Calculations on Y<sub>6</sub>Mg<sub>2</sub>N (space group Fm-3m) with r²SCAN+SOC yield a density of states within about 0.2 eV of the Fermi level of 0.800 states/eV per atom. Calculations on Rb2CoF4 (space group I4/mmm) (+2% uniaxial strain along [110], other dimensions held) with r2SCAN yield a density of states within about 0.2 eV of the Fermi level of 0.641 states/eV per atom, a spin polarisation near the Fermi level of -100 %, a largest spin moment on one atom of 2.749 μB and a uniaxial stress, positive in tension of 1.603 GPa. With r2SCAN, we obtain for GaNiSc<sub>2</sub>O<sub>6</sub> (space group R3) a density of states within about 0.2 eV of the Fermi level of 0.310 states/eV per atom, a spin polarisation near the Fermi level of 100 % and a largest spin moment on one atom of 0.982 μB. Calculations on Zn<sub>4</sub>Pd<sub>3</sub>Mn (space group P4/mmm) (-2% (001) biaxial strain) with PBEsol yield a density of states within about 0.2 eV of the Fermi level of 0.444 states/eV per atom, a spin polarisation near the Fermi level of -9.43 %, a largest spin moment on one atom of 2.796 μB, an energy relative to the unstrained cell of 1.187 meV/atom and a mean in-plane stress, positive in tension of -0.447 GPa. Calculations on TiSn<sub>2</sub>Te<sub>2</sub>Se<sub>4</sub> (space group C2/m) (-3% (001) biaxial strain) with SG4 yield a density of states within about 0.2 eV of the Fermi level of 0.566 states/eV per atom. With optPBE-vdW, we obtain for Al<sub>3</sub>NiCu<sub>2</sub> (space group P4/mmm) (in the Ru<sub>2</sub>NiAl<sub>3</sub> lattice) a density of states within about 0.2 eV of the Fermi level of 0.226 states/eV per atom. Calculations on GaNiMg (space group I4mm) with HSE06 yield a density of states within about 0.2 eV of the Fermi level of 0.266 states/eV per atom and a mean Fermi velocity of 8.305 10⁵ m/s. With PBEsol+SOC, we obtain for NiCuLuGe<sub>2</sub> (space group I-4m2) a density of states within about 0.2 eV of the Fermi level of 0.374 states/eV per atom. With r2SCAN, we obtain for BiMgF<sub>6</sub> (space group R-3m) (under an applied pressure of 8 GPa) a density of states within about 0.2 eV of the Fermi level of 0.311 states/eV per atom. With HSE06, we obtain for ZrTa3Pt2Ge4 (space group Cm) (+1% uniaxial strain along [001]) a density of states within about 0.2 eV of the Fermi level of 0.281 states/eV per atom, an energy relative to the unstrained cell of 0.682 meV/atom and a uniaxial stress, positive in tension of 1.202 GPa. With r2SCAN, we obtain for UPt2Sn (space group P63/mmc) (+2.4% biaxial strain in the (0001) plane, other dimensions held) a density of states within about 0.2 eV of the Fermi level of 1.180 states/eV per atom, a spin polarisation near the Fermi level of 36.48 % and a largest spin moment on one atom of 2.034 μB. Calculations on FeTaScGe<sub>2</sub> (space group C2/m) (in the ScZrFeGe<sub>2</sub> lattice) with AM05 yield a density of states within about 0.2 eV of the Fermi level of 0.571 states/eV per atom. Calculations on Al<sub>6</sub>PtCo (space group P-6m2) with PBEsol yield a density of states within about 0.2 eV of the Fermi level of 0.356 states/eV per atom. With optB88-vdW, we obtain for Y3Ir2AgIn3 (space group P-62m) (at 4 GPa) a density of states within about 0.2 eV of the Fermi level of 0.652 states/eV per atom. Calculations on TaLa<sub>4</sub>As<sub>2</sub>Te (space group P2/m) with HSE12 (remark: doubtful: the run may have ended in a false, metastable or unconverged electronic or spin state) yield a density of states within about 0.2 eV of the Fermi level of 0.647 states/eV per atom. With HSE12s, we obtain for SnCuAgY (space group F-43m) a density of states within about 0.2 eV of the Fermi level of 0.249 states/eV per atom. With PBEsol, we obtain for BiBa<sub>2</sub>I (space group P4/mmm) a density of states within about 0.2 eV of the Fermi level of 0.213 states/eV per atom, a mean Fermi velocity of 3.373 10⁵ m/s, a shear modulus (Hill average) of 13.38 GPa, a Young's modulus (Hill average) of 34.28 GPa, an elastic constant C11 of 39.19 GPa and an elastic constant C12 of 27.48 GPa. Calculations on AgPt<sub>6</sub>Sc (space group P4/mmm) (+1.6% (001) biaxial strain) with HSE06 yield a density of states within about 0.2 eV of the Fermi level of 0.790 states/eV per atom, an energy relative to the unstrained cell of 6.370 meV/atom and a mean in-plane stress, positive in tension of 3.565 GPa. With rSCAN, we obtain for W4Ir2PtAg (space group Pmm2) (+1% biaxial strain in the (001) plane) a density of states within about 0.2 eV of the Fermi level of 0.502 states/eV per atom. With r²SCAN+SOC, we obtain for In<sub>7</sub>Te (space group Fm-3m) (-1.6% uniaxial deformation along [111]) (remark: doubtful: the k-mesh, or the interpolation on it, may be too coarse) a density of states within about 0.2 eV of the Fermi level of 0.360 states/eV per atom. Calculations on CuAg<sub>3</sub>Se<sub>2</sub> (space group R32) with rVV10+SOC yield a density of states within about 0.2 eV of the Fermi level of 0.053 states/eV per atom. With PBEsol+SOC, we obtain for ScZr2Cu3Al3 (space group Amm2) a density of states within about 0.2 eV of the Fermi level of 0.567 states/eV per atom. With LDA, we obtain for AlIn<sub>2</sub>NAs<sub>2</sub> (space group P-3m1) a density of states within about 0.2 eV of the Fermi level of 0.359 states/eV per atom. Calculations on GaAu<sub>6</sub>Ag<sub>2</sub>Sb (space group C2) with HISS yield a density of states within about 0.2 eV of the Fermi level of 0.206 states/eV per atom.